Calculated properties

Crystal & Space group & Theory & Energy relative to the Immm structure [meV/atom] \\
\hline
CuSi & F$\bar{4}$3m & RPA@r2SCAN & 681.5 \\
AuLi$_2$ & Pnma & PET-OMAD-S (machine-learned potential) & 10.27 \\